Calculated properties

We ran ωB97X-D3(BJ) on the gas-phase oxidative addition Rh(EtCp)(CO) + H2S → RhH(EtCp)(SH)(CO) and found that its Hirshfeld charge of the rhodium atom in the product is 0.30 e.
We ran ωB97X-D3(BJ) on the formation of RhH2I(PF3)3 from RhH(PF3)3 and HI by gas-phase oxidative addition and found that its Hirshfeld charge of the rhodium atom in the product is 0.06 e.
We ran ωB97X-D3(BJ) on the gas-phase oxidative addition Rh(hfac)(CO) + N2H4 → Rh(hfac)(NH2)2(CO) (hfac: hexafluoroacetylacetonate) and found that its Hirshfeld charge of the rhodium atom in the product is 0.52 e.
We ran ωB97X-D3(BJ) on the gas-phase oxidative addition Rh(EtCp) + CH3OH → RhH(CH3O)(EtCp) and found that its Hirshfeld charge of the rhodium atom in the product is 0.34 e.